Computed values

| compound | space group | system | theory | remark | result |
|---|---|---|---|---|---|
| ZrTeS4 | C2/m | nanosheet, N = 3 layers | HSE06+D3 | - | cleavage energy Ecl 0.2 J/m² |
| Mg2RuGa | P6_3/mmc | Mn(Ru) center, 1 in every 8 substituted | r2SCAN meta-GGA | - | lattice constant a 4.334 Å; cell length c 8.735 Å; average bond length at the dopant site (3 nearest neighbors) 2.572 Å; per-atom volume change ΔV/V0 1.393 % |
| Ta5GaSi2 | I4/mcm | neutral Si(Ga) center, 32 atoms per supercell | HSE06 hybrid DFT | - | mean density of states in a window of roughly ±0.4 eV centred on EF 0.227 states/eV per atom |
| TiMo2 | P-3m1 | (10-11) slab, film 8.9 angstroms in thickness | HSE06 hybrid DFT | doubtful: it includes the strain energy of another functional's geometry | E_surf 2.8 J/m² |
| L12 FePd3 | Pm-3m | Zr(Pd) center, 1 in every 24 substituted | HSE06 hybrid DFT | - | mean density of states in a window of roughly ±0.4 eV centred on EF 0.386 states/eV per atom; spin polarisation of the electronic states near the Fermi level -24.84 %; total spin magnetic moment of the cell 33.2 μ_B; maximum site-projected spin moment 3.868 μ_B |
| PbSi5Ge6 | P3m1 | neutral Pb-on-Si antisite (site 4 of 5), 36-atom cell | DFT (PBEsol) | - | mean density of states in a window of roughly ±0.4 eV centred on EF 0.177 states/eV per atom |
| Ba3Nb2TiO9 | P-3m1 | neutral V(Ba) center (site 1 of 2), relative to the pure elements, supercell of 30 atoms | r2SCAN+rVV10 | doubtful: it includes the strain energy of another functional's geometry | defect formation energy 4.3 eV |
| strontium thioaluminate (SrAl2S4) | Cccm | neutral V(S) center (site 2 of 2), relative to the pure elements, supercell of 28 atoms | HSE06 hybrid DFT | doubtful: it includes the strain energy of another functional's geometry | defect formation energy 3.9 eV |
| TaPd6Te | P4/mmm | neutral C(i) center, relative to the pure elements, supercell of 32 atoms | optB88-vdW | doubtful: it includes the strain energy of another functional's geometry | defect formation energy 2.8 eV |
| Ga2PBi | I-42d | (1 1 0) slab, film 4.2 angstroms in thickness | HSE06 hybrid DFT | - | theoretical Eg 1.9 eV |
| indium orthovanadate-I | - | Tl(In) center (site 1 of 2), 1 in every 4 substituted | DSH | - | theoretical max. energy gap near EF 5.558 eV; theoretical E_gap (HOMO-LUMO) 5.558 eV |
| D019 Fe3Ga | - | (10-10) slab, film 4.4 angstroms in thickness | GAM | - | net magnetic moment μ 1.9 Bohr magnetons per atom |
| ZrSnS2Se2 | Cm | Ta(Sn) center (5-fold site), 1 in every 4 substituted | HSE06 hybrid DFT | - | theoretical E_gap (HOMO-LUMO) 0.000 eV |
| InGaAsSb | P222_1 | (1 1 0) slab, film 17.3 angstroms in thickness | optPBE-vdW | doubtful: it includes the strain energy of another functional's geometry | E_surf 0.5 J/m² |
| Ca2AuCuP2 | P-6m2 | - | DFT (PBEsol) | - | lattice constant a 4.118 Å; cell length c 7.836 Å |
| rock-salt YN | Fm-3m | Pt substituting for Y, 1 in 16 | DFT-LDA | doubtful | total spin magnetic moment of the cell 0.407 μ_B; maximum site-projected spin moment 0.192 μ_B |
| MnCo2Al3 | P4/mmm | - | HSE12s | - | mean density of states in a window of roughly ±0.2 eV centred on EF 0.367 states/eV per atom; spin polarisation of the electronic states near the Fermi level -48.21 %; maximum site-projected spin moment 3.762 μ_B |
| AuGa | Pnma | (1 1 0) slab, film 4.7 angstroms in thickness | r2SCAN meta-GGA | - | E_surf 0.8 J/m² |
| ordered Si0.5Ge0.3Sn0.2 | Cm | neutral V(Si) center (site 1 of 5), relative to the pure elements, supercell of 30 atoms | optB88-vdW | doubtful: it includes the strain energy of another functional's geometry | defect formation energy 1.8 eV |
| TiSiC2 | P3m1 | - | r2SCAN meta-GGA | doubtful | effective mass of electrons 0.30 m_0 |
| SrMg2Pt | Cmcm | (0 0 1) slab, film 16.2 angstroms in thickness | v2-sregTM | - | work function Φ 3.3 eV |
| BaPtGa3 | - | (100) film, about 11 Å thick | r2SCAN meta-GGA | - | mean density of states in a window of roughly ±0.2 eV centred on EF 0.572 states/eV per atom |
| BaTiAs2O8 | C2/m | neutral Ti(As) center, 36 atoms per supercell | HLE16 | - | theoretical max. energy gap near EF 2.542 eV; theoretical E_gap (HOMO-LUMO) 0.000 eV |
| Ba2CaRuO6 | Fm-3m | - | vdW-DF2 | not the ground state; doubtful: it includes the strain energy of another functional's geometry | formation energy -2.6 eV/atom |